Computed values

cubic Ni4N by PBE => density of states within about 0.2 eV of the Fermi level 1.580 states/eV per atom, spin polarisation near the Fermi level -61.64 %, largest spin moment on one atom 0.710 μB
WMoGeSi3 (space group Amm2), -0.75% uniaxial strain along [010] by optB88-vdW (remark: doubtful) => density of states within about 0.2 eV of the Fermi level 0.120 states/eV per atom
trigonal MoTaHfC3 (space group P3m1, #156), +1.5% shear strain between [1-100] and [11-20] by PBEsol => density of states within about 0.2 eV of the Fermi level 0.395 states/eV per atom, energy relative to the unstrained cell 1.542 meV/atom, shear stress 3.060 GPa
trigonal MoNbN2 (space group P3m1, #156) by PBEsol => density of states within about 0.2 eV of the Fermi level 0.596 states/eV per atom, mean Fermi velocity 3.183 10⁵ m/s
monoclinic PdTiSi2 (space group P21/m, #11) by TPSS => density of states within about 0.2 eV of the Fermi level 0.327 states/eV per atom
tetragonal NiCo4Mn5 (space group P4/mmm, #123) by PBEsol => density of states within about 0.2 eV of the Fermi level 0.844 states/eV per atom, spin polarisation near the Fermi level 63.20 %, largest spin moment on one atom 3.161 μB
WC-type NbN (space group P-6m2, #187), +1.5% biaxial strain in the (0001) plane by SCAN => density of states within about 0.2 eV of the Fermi level 0.098 states/eV per atom, energy relative to the unstrained cell 11.13 meV/atom, mean in-plane stress, positive in tension 10.90 GPa
trigonal Nb2WC3 (space group P-3m1, #164), +2% biaxial strain in the (0001) plane by vdW-DF2 => density of states within about 0.2 eV of the Fermi level 0.433 states/eV per atom
hexagonal LuS (space group P63/mmc, #194) by r2SCAN+D3(BJ) => density of states within about 0.2 eV of the Fermi level 0.500 states/eV per atom, mean Fermi velocity 5.108 10⁵ m/s, energy relative to the rocksalt structure 105.8 meV/atom
monoclinic ordered W0.75Mo0.25 (space group P2/m, #10) by PBEsol => density of states within about 0.2 eV of the Fermi level 0.471 states/eV per atom, mean Fermi velocity 7.547 10⁵ m/s
monoclinic SnPdCuAg (space group Pm, #6), +2.4% biaxial strain in the (100) plane, other dimensions held by PBEsol => density of states within about 0.2 eV of the Fermi level 0.377 states/eV per atom, energy relative to the unstrained cell 14.98 meV/atom, mean in-plane stress, positive in tension 6.030 GPa
antiperovskite AlSc3C by revPBE (remark: doubtful) => density of states within about 0.2 eV of the Fermi level 0.196 states/eV per atom
orthorhombic ordered W0.6Mo0.4 (space group Fmmm, #69), +2% biaxial strain in the (001) plane by PBEsol => density of states within about 0.2 eV of the Fermi level 0.523 states/eV per atom, energy relative to the unstrained cell 19.27 meV/atom, mean in-plane stress, positive in tension 9.632 GPa
Nb2CAs MAX phase (space group P63/mmc), +1.5% biaxial strain in the (0001) plane by r2SCAN => density of states within about 0.2 eV of the Fermi level 0.315 states/eV per atom, energy relative to the unstrained cell 6.761 meV/atom, mean in-plane stress, positive in tension 5.170 GPa
Mn6IrPt (space group P-6m2) by PW91 => density of states within about 0.2 eV of the Fermi level 0.759 states/eV per atom
cubic Cr3Ge (space group Pm-3m, #221) by WC => density of states within about 0.2 eV of the Fermi level 1.397 states/eV per atom, mean Fermi velocity 2.349 10⁵ m/s
monoclinic Sn2CoRu (space group P21, #4), +1% biaxial strain in the (010) plane by PBE (remark: doubtful) => density of states within about 0.2 eV of the Fermi level 0.512 states/eV per atom, spin polarisation near the Fermi level -47.25 %
rhombohedral ZnCoAsBr (space group R3m, #160), -1.2% biaxial strain in the (0001) plane by PBEsol => density of states within about 0.2 eV of the Fermi level 0.330 states/eV per atom, mean Fermi velocity 3.472 10⁵ m/s, energy relative to the unstrained cell 1.689 meV/atom, mean in-plane stress, positive in tension -1.109 GPa
monoclinic ordered Sn0.875Ge0.125 (space group Cm, #8) by r2SCAN => density of states within about 0.2 eV of the Fermi level 0.051 states/eV per atom
hexagonal ReWSe4 (space group P-6m2, #187) by optB88-vdW => density of states within about 0.2 eV of the Fermi level 0.564 states/eV per atom, spin polarisation near the Fermi level 28.55 %, largest spin moment on one atom 0.487 μB
monoclinic Ta4HfC5 (space group C2/m, #12), -2.4% uniaxial strain along [010] by PBE => density of states within about 0.2 eV of the Fermi level 0.269 states/eV per atom
RuSi2 (space group Fm-3m), on the lattice of CoSi2 by PW91 => density of states within about 0.2 eV of the Fermi level 0.606 states/eV per atom, mean Fermi velocity 6.491 10⁵ m/s
trigonal GeWS2Te2 (space group P3m1, #156), on the lattice of SnWS2Te2 by LDA => density of states within about 0.2 eV of the Fermi level 0.660 states/eV per atom
antiperovskite InLa3N (space group Pm-3m, #221), -1.2% biaxial strain in the (001) plane by PBEsol => density of states within about 0.2 eV of the Fermi level 0.510 states/eV per atom, energy relative to the unstrained cell 4.010 meV/atom, mean in-plane stress, positive in tension -2.039 GPa